We ran DFT (r2SCAN) on BTe in C2/m and found that its net magnetic moment μ is 0.00 μB per atom.

When ZrRu3Al2 in P-3m1 is calculated with SCAN, the net magnetic moment μ is 0.00 μB per atom.